Calculated properties

gaseous La(NH2), name: amidolanthanum | G0W0@ωB97X-D3(BJ)//ωB97X-D3(BJ) (remark: not checked against measurements) | binding energy of occupied level 7, counted from the highest, with levels of like energy grouped 27.2 eV
gaseous VOBr3, name: tribromooxovanadium | G0W0@ωB97X-D3(BJ)//ωB97X-D3(BJ) (remark: not checked against measurements) | binding energy of occupied level 7, counted from the highest, with levels of like energy grouped 14.4 eV | binding energy of occupied level 8, counted from the highest, with levels of like energy grouped 14.5 eV | binding energy of occupied level 9, counted from the highest, with levels of like energy grouped 24.5 eV | binding energy of occupied level 10, counted from the highest, with levels of like energy grouped 29.1 eV
gaseous HfCl4(OMe2), name: tetrachloro(dimethyl ether)hafnium | G0W0@ωB97X-D3(BJ)//ωB97X-D3(BJ) (remark: not checked against measurements) | binding energy of occupied level 7, counted from the highest, with levels of like energy grouped 12.6 eV | binding energy of occupied level 8, counted from the highest, with levels of like energy grouped 12.8 eV | binding energy of occupied level 9, counted from the highest, with levels of like energy grouped 13.0 eV | binding energy of occupied level 10, counted from the highest, with levels of like energy grouped 13.6 eV | binding energy of occupied level 11, counted from the highest, with levels of like energy grouped 14.5 eV | binding energy of occupied level 12, counted from the highest, with levels of like energy grouped 14.9 eV
gaseous TiOCl, name: chlorooxotitanium | G0W0@ωB97X-D3(BJ)//ωB97X-D3(BJ) (remark: not checked against measurements) | binding energy of occupied level 7, counted from the highest, with levels of like energy grouped 12.7 eV | binding energy of occupied level 8, counted from the highest, with levels of like energy grouped 23.6 eV | binding energy of occupied level 9, counted from the highest, with levels of like energy grouped 27.0 eV
gaseous IrMeF3, name: trifluoro(methyl)iridium | G0W0@ωB97X-D3(BJ)//ωB97X-D3(BJ) (remark: not checked against measurements; a ground state's spin is unsure) | binding energy of occupied level 7, counted from the highest, with levels of like energy grouped 13.6 eV | binding energy of occupied level 8, counted from the highest, with levels of like energy grouped 14.2 eV | binding energy of occupied level 9, counted from the highest, with levels of like energy grouped 14.4 eV | binding energy of occupied level 10, counted from the highest, with levels of like energy grouped 14.8 eV | binding energy of occupied level 11, counted from the highest, with levels of like energy grouped 14.8 eV | binding energy of occupied level 12, counted from the highest, with levels of like energy grouped 15.1 eV
gaseous ZrF(OH), name: fluoro(hydroxo)zirconium | G0W0@ωB97X-D3(BJ)//ωB97X-D3(BJ) (remark: not checked against measurements; a ground state's spin is unsure) | binding energy of occupied level 7, counted from the highest, with levels of like energy grouped 29.9 eV | binding energy of occupied level 8, counted from the highest, with levels of like energy grouped 34.0 eV | binding energy of occupied level 9, counted from the highest, with levels of like energy grouped 36.5 eV | binding energy of occupied level 10, counted from the highest, with levels of like energy grouped 37.7 eV | binding energy of occupied level 11, counted from the highest, with levels of like energy grouped 38.3 eV
gaseous Ta(NEt)Br3, name: tribromo(ethylimido)tantalum | G0W0@ωB97X-D3(BJ)//ωB97X-D3(BJ) (remark: not checked against measurements) | binding energy of occupied level 7, counted from the highest, with levels of like energy grouped 13.2 eV | binding energy of occupied level 8, counted from the highest, with levels of like energy grouped 13.5 eV | binding energy of occupied level 9, counted from the highest, with levels of like energy grouped 13.5 eV | binding energy of occupied level 10, counted from the highest, with levels of like energy grouped 14.2 eV | binding energy of occupied level 11, counted from the highest, with levels of like energy grouped 15.6 eV | binding energy of occupied level 12, counted from the highest, with levels of like energy grouped 16.2 eV
gaseous Co(MeCp), name: (methylcyclopentadienyl)cobalt | G0W0@ωB97X-D3(BJ)//ωB97X-D3(BJ) (remark: not checked against measurements) | binding energy of occupied level 7, counted from the highest, with levels of like energy grouped 8.7 eV | binding energy of occupied level 8, counted from the highest, with levels of like energy grouped 9.9 eV | binding energy of occupied level 9, counted from the highest, with levels of like energy grouped 12.0 eV | binding energy of occupied level 10, counted from the highest, with levels of like energy grouped 12.3 eV | binding energy of occupied level 11, counted from the highest, with levels of like energy grouped 12.5 eV | binding energy of occupied level 12, counted from the highest, with levels of like energy grouped 13.1 eV
gaseous HCOOMe, name: methyl formate | G0W0@ωB97X-D3(BJ)//ωB97X-D3(BJ) | binding energy of occupied level 7, counted from the highest, with levels of like energy grouped 16.9 eV | binding energy of occupied level 8, counted from the highest, with levels of like energy grouped 18.4 eV
gaseous RuS, name: ruthenium monosulfide | G0W0@ωB97X-D3(BJ)//ωB97X-D3(BJ) (remark: not checked against measurements) | binding energy of occupied level 7, counted from the highest, with levels of like energy grouped 10.4 eV | binding energy of occupied level 8, counted from the highest, with levels of like energy grouped 11.4 eV | binding energy of occupied level 9, counted from the highest, with levels of like energy grouped 11.8 eV | binding energy of occupied level 10, counted from the highest, with levels of like energy grouped 19.2 eV | binding energy of occupied level 11, counted from the highest, with levels of like energy grouped 20.5 eV
gaseous SiMe3(O2CH), name: (formato)trimethylsilane | G0W0@ωB97X-D3(BJ)//ωB97X-D3(BJ) | binding energy of occupied level 7, counted from the highest, with levels of like energy grouped 14.1 eV | binding energy of occupied level 8, counted from the highest, with levels of like energy grouped 14.6 eV | binding energy of occupied level 9, counted from the highest, with levels of like energy grouped 14.7 eV | binding energy of occupied level 10, counted from the highest, with levels of like energy grouped 15.3 eV | binding energy of occupied level 11, counted from the highest, with levels of like energy grouped 15.6 eV | binding energy of occupied level 12, counted from the highest, with levels of like energy grouped 16.6 eV
gaseous Si(NH2)(NMe2)3, name: aminotris(dimethylamino)silane | G0W0@ωB97X-D3(BJ)//ωB97X-D3(BJ) | binding energy of occupied level 7, counted from the highest, with levels of like energy grouped 14.4 eV | binding energy of occupied level 8, counted from the highest, with levels of like energy grouped 14.8 eV | binding energy of occupied level 9, counted from the highest, with levels of like energy grouped 15.2 eV | binding energy of occupied level 10, counted from the highest, with levels of like energy grouped 15.6 eV | binding energy of occupied level 11, counted from the highest, with levels of like energy grouped 15.8 eV | binding energy of occupied level 12, counted from the highest, with levels of like energy grouped 16.0 eV
gaseous GeMeCl2, name: dichloro(methyl)germanium | G0W0@ωB97X-D3(BJ)//ωB97X-D3(BJ) (remark: not checked against measurements) | binding energy of occupied level 7, counted from the highest, with levels of like energy grouped 13.0 eV | binding energy of occupied level 8, counted from the highest, with levels of like energy grouped 13.3 eV | binding energy of occupied level 9, counted from the highest, with levels of like energy grouped 13.5 eV | binding energy of occupied level 10, counted from the highest, with levels of like energy grouped 15.3 eV | binding energy of occupied level 11, counted from the highest, with levels of like energy grouped 16.9 eV | binding energy of occupied level 12, counted from the highest, with levels of like energy grouped 17.5 eV
gaseous Ir(C5Me5)(C2H4), name: (ethylene)(pentamethylcyclopentadienyl)iridium | G0W0@ωB97X-D3(BJ)//ωB97X-D3(BJ) (remark: not checked against measurements) | binding energy of occupied level 7, counted from the highest, with levels of like energy grouped 11.8 eV | binding energy of occupied level 8, counted from the highest, with levels of like energy grouped 11.9 eV | binding energy of occupied level 9, counted from the highest, with levels of like energy grouped 12.1 eV | binding energy of occupied level 10, counted from the highest, with levels of like energy grouped 12.9 eV | binding energy of occupied level 11, counted from the highest, with levels of like energy grouped 13.3 eV | binding energy of occupied level 12, counted from the highest, with levels of like energy grouped 13.4 eV
gaseous Ge(O)Me2, name: dimethyloxogermanium | G0W0@ωB97X-D3(BJ)//ωB97X-D3(BJ) | binding energy of occupied level 7, counted from the highest, with levels of like energy grouped 16.2 eV
gaseous Ir(NH2)2, name: diamidoiridium | G0W0@ωB97X-D3(BJ)//ωB97X-D3(BJ) (remark: not checked against measurements) | binding energy of occupied level 7, counted from the highest, with levels of like energy grouped 10.0 eV | binding energy of occupied level 8, counted from the highest, with levels of like energy grouped 11.4 eV | binding energy of occupied level 9, counted from the highest, with levels of like energy grouped 12.8 eV | binding energy of occupied level 10, counted from the highest, with levels of like energy grouped 15.9 eV | binding energy of occupied level 11, counted from the highest, with levels of like energy grouped 16.6 eV | binding energy of occupied level 12, counted from the highest, with levels of like energy grouped 26.3 eV
gaseous MoCp(OH)2, name: (cyclopentadienyl)dihydroxomolybdenum | G0W0@ωB97X-D3(BJ)//ωB97X-D3(BJ) (remark: not checked against measurements; a ground state's spin is unsure) | binding energy of occupied level 7, counted from the highest, with levels of like energy grouped 11.3 eV | binding energy of occupied level 8, counted from the highest, with levels of like energy grouped 11.7 eV | binding energy of occupied level 9, counted from the highest, with levels of like energy grouped 12.1 eV | binding energy of occupied level 10, counted from the highest, with levels of like energy grouped 13.5 eV | binding energy of occupied level 11, counted from the highest, with levels of like energy grouped 13.6 eV | binding energy of occupied level 12, counted from the highest, with levels of like energy grouped 14.2 eV
gaseous Fe(CO)3(NMe3), name: tricarbonyl(trimethylamine)iron | G0W0@ωB97X-D3(BJ)//ωB97X-D3(BJ) (remark: not checked against measurements) | binding energy of occupied level 7, counted from the highest, with levels of like energy grouped 11.3 eV | binding energy of occupied level 8, counted from the highest, with levels of like energy grouped 13.7 eV | binding energy of occupied level 9, counted from the highest, with levels of like energy grouped 13.8 eV | binding energy of occupied level 10, counted from the highest, with levels of like energy grouped 13.9 eV | binding energy of occupied level 11, counted from the highest, with levels of like energy grouped 13.9 eV | binding energy of occupied level 12, counted from the highest, with levels of like energy grouped 14.3 eV
gaseous Sb(vinyl), name: vinylantimony | G0W0@ωB97X-D3(BJ)//ωB97X-D3(BJ) (remark: not checked against measurements) | binding energy of occupied level 7, counted from the highest, with levels of like energy grouped 14.1 eV | binding energy of occupied level 8, counted from the highest, with levels of like energy grouped 15.1 eV | binding energy of occupied level 9, counted from the highest, with levels of like energy grouped 15.6 eV | binding energy of occupied level 10, counted from the highest, with levels of like energy grouped 16.4 eV | binding energy of occupied level 11, counted from the highest, with levels of like energy grouped 17.2 eV | binding energy of occupied level 12, counted from the highest, with levels of like energy grouped 19.2 eV
gaseous GaMe(vinyl), name: methyl(vinyl)gallium | G0W0@ωB97X-D3(BJ)//ωB97X-D3(BJ) (remark: not checked against measurements) | binding energy of occupied level 7, counted from the highest, with levels of like energy grouped 14.0 eV | binding energy of occupied level 8, counted from the highest, with levels of like energy grouped 14.2 eV | binding energy of occupied level 9, counted from the highest, with levels of like energy grouped 15.8 eV | binding energy of occupied level 10, counted from the highest, with levels of like energy grouped 18.8 eV | binding energy of occupied level 11, counted from the highest, with levels of like energy grouped 22.0 eV | binding energy of occupied level 12, counted from the highest, with levels of like energy grouped 24.1 eV
gaseous PtF(acac), name: (acetylacetonato)fluoroplatinum | G0W0@ωB97X-D3(BJ)//ωB97X-D3(BJ) (remark: not checked against measurements) | binding energy of occupied level 7, counted from the highest, with levels of like energy grouped 12.2 eV | binding energy of occupied level 8, counted from the highest, with levels of like energy grouped 12.7 eV | binding energy of occupied level 9, counted from the highest, with levels of like energy grouped 13.0 eV | binding energy of occupied level 10, counted from the highest, with levels of like energy grouped 13.7 eV | binding energy of occupied level 11, counted from the highest, with levels of like energy grouped 13.8 eV | binding energy of occupied level 12, counted from the highest, with levels of like energy grouped 14.0 eV